First-principles data

Rb2WClI2Br3 (space group Fmm2, no. 42), under uniaxial strain of -0.5% in the [100] direction by r2SCAN -> largest Rb–ligand distance in the first coordination shell 3.884 angstrom
PbNbNO2 (space group P4/mmm, no. 123), at 12 GPa by r2SCAN -> volumetric strain -5.113 %
PdCo2PtGe2 (space group P3m1, no. 156) by HSE12s -> mean atomic volume 13.4 Å3/atom
VSiP (space group P4/nmm, no. 129) by PBEsol -> softest optical mode frequency at q = 0 (negative if unstable) 157.4 cm^-1